Calculated properties

Co2HfSi2 in I4/mmm, Zr substituting for Hf, 1 in 5 by r²SCAN+rVV10+SOC -> density of electronic states g(E) within roughly 0.4 eV on either side of the Fermi level 0.478 states/eV per atom
alpha-cristobalite BeF2(001) surface in P41212, film thickness 8.3 Å by PBEsol -> specific surface energy 0.75 J/m2
tetragonal Pt2Ni2GeSi in P4mm by r2SCAN -> density of electronic states g(E) within roughly 0.4 eV on either side of the Fermi level 0.189 states/eV per atom
trigonal Fe3Co2PtNi6 in P3m1 by EAM (force field) -> elastic constant C44 51.24 GPa, Poisson's ratio νH in the Hill approximation 0.340
monoclinic Cu2ZnSiS3Te in Cm by HSE06 -> lattice constant a 7.749 Å, b lattice parameter 7.565 Å, unit-cell edge length c 6.648 Å, density ρ 4.601 g/cc, average distance from each atom to its closest neighbor 2.259 Å, conventional-cell β 124.6 deg
KTlTe2 in I4/mcm by B3PW91 -> calculated E_gap 1.15 eV
orthorhombic NbTi5Si6 in Immm, neutral N in an interstitial position, calculated in a cell of 24 atoms by GAM -> density of electronic states g(E) within roughly 0.4 eV on either side of the Fermi level 0.583 states/eV per atom
trigonal ZrNbCAs in P-3m1, neutral vacant As site, 32-atom cell, μi = μi(pure element) by r2SCAN -> E_f 2.97 eV
hexagonal Mg9Si5 in P63/m, Mg-site Sb (11-fold site), on 1 of 18 sublattice sites by LDA -> density of electronic states g(E) within roughly 0.4 eV on either side of the Fermi level 0.188 states/eV per atom
zircon ScVO4 by PBEsol -> elastic constant C44 25.52 GPa, Poisson's ratio νH in the Hill approximation 0.369, longitudinal sound velocity vl (polycrystalline) 7.619 km s⁻¹, vt (polycrystal) 3.472 km s⁻¹, Debye temperature from elastic wave velocities 514.7 K
trigonal Ga6TeSe5 in P3m1, Ga-site Fe (site 1 of 6), on 1 of 18 sublattice sites by HSE06+D3(BJ) (remark: doubtful) -> calculated largest energy gap near the Fermi level 0.533 eV
rhombohedral MgPb3Se2Te2 in R3m, neutral Te-on-Pb antisite (site 2 of 3), calculated in a cell of 32 atoms by HSE06 -> calculated largest energy gap near the Fermi level 0.773 eV, calculated occupied-unoccupied gap 0.773 eV
orthorhombic GaAlNAs(100) surface in Pmn21, film thickness 5.2 Å by mBEEF (remark: doubtful: it includes the strain energy of another functional's geometry) -> specific surface energy 0.80 J/m2
IrPt8 in I4/mmm, (001) surface, 3.9 Å film by PET-MAD-S 1.6 (machine-learned potential) -> specific surface energy 2.12 J/m2
tetragonal MoCo2Pt in I-4m2 by EAM (force field) (remark: without LO-TO splitting) -> highest Γ-point phonon frequency 243 cm⁻¹
tetragonal GaSiTe4 in I-4, Ga-site Ge, on 1 of 8 sublattice sites by PET-OMAD-S (machine-learned potential) -> substitutional energy 0.43 eV
orthorhombic TiMnPdCd in Pmmm by r²SCAN-L (remark: doubtful) -> density of electronic states g(E) within roughly 0.4 eV on either side of the Fermi level 0.773 states/eV per atom, spin polarization near the Fermi level -37.90 %, maximum local spin moment 2.895 μB
hexagonal ThNiAl(10-10) surface in P-62m, film thickness 18.0 Å by r2SCAN -> average distance from each atom to its closest neighbor 2.695 Å, slab thickness between the outermost nuclei 17.02 Å, minimum interatomic distance 2.502 Å
orthorhombic ScAuSnS2Se in Cmcm, Au-site Ag, on 1 of 6 sublattice sites by r2SCAN (remark: doubtful: the cells may differ in a second way, such as a distortion that only some of them made, so their differences needn't come from the stated change) -> calculated largest energy gap near the Fermi level 0.642 eV, calculated occupied-unoccupied gap 0.642 eV
Pb2SeTe in R3m, (11-20) surface, 4.3 Å film by SOGGA -> specific surface energy 0.30 J/m2
orthorhombic Ag2HgGeS2Te2(110) surface in Fmm2, film thickness 9.0 Å by PBEsol (remark: doubtful: the cells may differ in a second way, such as a distortion that only some of them made, so their differences needn't come from the stated change) -> ionisation energy 5.18 eV
Zn4STe3 in Cm, Al substituting for Zn (site 4 of 4), 6.25% Al by HSE06 -> calculated largest energy gap near the Fermi level 1.592 eV, calculated occupied-unoccupied gap 0.000 eV
Rb2Mg3GeP4 in C222, neutral He interstitial, 30-atom cell, from the pure elements by SCAN (remark: doubtful: it includes the strain energy of another functional's geometry) -> E_f 0.44 eV
MgAgCu2 in I-4m2, (100) surface, 5.8 Å film by PBEsol -> density of electronic states g(E) within roughly 0.2 eV on either side of the Fermi level 0.353 states/eV per atom
monoclinic SrMn2F6(010) surface in C2/m, film thickness 4.1 Å by r²SCAN+rVV10 (remark: not the ground state; doubtful: it includes the strain energy of another functional's geometry) -> specific surface energy 0.51 J/m2
trigonal Hf2N(10-10) surface in P-3m1, film thickness 13.9 Å by PBEsol -> calculated E_gap 0.00 eV
2H-MoTe2, Mo-site Li, on 1 of 8 sublattice sites by PBEsol (remark: doubtful: the moment doesn't fit the electron count, so bands are partly filled on this k-mesh) -> calculated occupied-unoccupied gap 0.000 eV
rhombohedral Pt2NiSi4(11-20) surface in R-3m, film thickness 9.4 Å by r²SCAN+rVV10 -> work function Φ 5.02 eV
tetragonal WFeIr2 in I4/mmm by PET-OMat-S (machine-learned potential) -> wavenumber of the lowest-lying optical phonon at the Brillouin zone centre (negative if imaginary) 123.1 cm⁻¹
tetragonal La3Ni2N3P2(100) surface in I4/mmm, film thickness 7.5 Å by PBEsol -> calculated E_gap 0.00 eV
trigonal HfZrN2 in P321 by r2SCAN -> E_f -1.70 eV atom⁻¹
tetragonal FePt2Zn(110) surface in P4/mmm, film thickness 5.9 Å by WC -> density of electronic states g(E) within roughly 0.2 eV on either side of the Fermi level 0.729 states/eV per atom, spin polarization near the Fermi level -38.23 %, maximum local spin moment 3.085 μB